DFT results

We ran LAK on r²SCAN geometries on cubic BN (F-43m) with S/(S+N) = 6.25% (5.3×10²¹ cm⁻³) (periodic array of neutral dopants, at the undoped r2SCAN lattice, no spin-orbit coupling) (remark: not checked against measurements) and found that its Fermi energy measured from the bottom of the conduction band for rigid filling of the undoped host bands with as many electrons is 1.097 eV and its rigid-band density of states at the Fermi level of the undoped host at the same electron concentration is 8.2e+21 per eV per cm³.
When AlEt3 adsorbed on chlorinated monoclinic HfO2(-111), with 2.3 terminal Cl and 6.9 bridging Cl per nm² (coverage 0.76 per nm², intact) is calculated with r²SCAN+rVV10 (remark: not checked against measurements; counts from the monomer, though the vapour can be largely dimers), the adsorption energy (negative if bound) is -0.81 eV.
We ran RPBE on rescaled rev-vdW-DF2 geometries on Cl absorbed interstitially just under the (100) surface of Cu (1.7 Cl atoms/nm², most stable site 2.15 to 4.3 Å deep) (remark: the same calculation in rev-vdW-DF2 missed its lab check on pure metals; metastable, as a structure with a displaced host atom lies over 1 eV lower) and found that its absorption energy E_abs of Cl referenced to HCl(g) − 1/2 H₂(g) (negative when exothermic) is 4.60 eV and its energy with respect to surface-adsorbed Cl is 5.43 eV.
When an O atom (bonded to 2 Ga and 1 Zn; 3.85 Å from the defect) at an O vacancy holding one H (charge +1; as H on metal; the missing O was bonded to 3 Ga; nearest metals Ga at 1.8 Å, Ga at 1.8 Å, Ga at 3.3 Å, Ga at 3.4 Å and Ga at 3.4 Å) in amorphous In-Ga-Zn oxide (In:Ga:Zn = 1:3:2) is calculated with DFT-r2SCAN (remark: such values missed their lab check; a learned potential made the glass), the electric quadrupole coupling constant C_Q of the O-17 nucleus is 5.46 MHz and the η (EFG) is 0.50.
When beryllium at an interstitial site in cubic CaF₂ (in the lowest form on its migration path) is calculated with DFT-PBEsol (remark: a rival form or path lies close; not checked against measurements), the P_min (q = +2, E_F at VBM), lowest principal value of the elastic dipole tensor P_ij (P > 0 for expansion) is 10.0 eV, the middle of the three eigenvalues of the elastic dipole P, charge state q = +2, Fermi level pinned at the VBM, P > 0 for expansion is 13.6 eV and the maximum eigenvalue of the elastic dipole tensor P_ij for q = +2 and E_F = E_VBM (positive = expansive) is 13.6 eV.
We ran DFT-r2SCAN on an O atom (bonded to 2 Ga and 1 Zn; 2.64 Å from the defect) at an O vacancy holding one H (charge +1; as H on metal; the missing O was bonded to 1 Ga and 3 Zn; nearest metals Ga at 1.8 Å, Zn at 2.1 Å, Zn at 2.4 Å, Zn at 2.5 Å and In at 3.2 Å) in amorphous InGaZnO_x (In/Ga/Zn molar ratio 3/2/1) (remark: not checked against measurements; a learned potential made the glass; without the cell's charged background, about 0.2 eV higher per unit of positive charge; with the core hole its sign may differ) and found that its initial-state chemical shift of the O 1s binding energy from its mean in the defect-free film is 0.50 eV and its defect-induced initial-state shift in the O 1s binding energy of the same atom is 0.21 eV.
When Sb/NiSi(010) (single adatom, clean surface, Pnma setting with b shortest) is calculated with RPBE (remark: the same calculation in r2SCAN+rVV10 missed its lab check on barriers; probably depends on the cell's size; the thin slab distorts; the surface is metastable, as it has a lower form), the ΔE_hop, easy direction is 0.459 eV and the E_d (hopping, second easiest direction) is 0.677 eV.
We ran PBE0-D3(BJ)/SMD//B3LYP-D4 on the aqueous cleavage of the Si-O bond of Si(OSiH3)2(OH)-OH (a cluster model of SiO2) by H2PO4⁻ (3 further explicit waters, etchant at 1 mol/L, associative path) (remark: this method missed its lab check; the change with temperature is unreliable) and found that its log10 of the pseudo-first-order Eyring rate constant per bond in s⁻¹ at 80 °C and 1 mol/L etchant is 4.4 and its log10 of the pseudo-first-order Eyring rate constant per bond in s⁻¹ at 160 °C and 1 mol/L etchant is 4.0.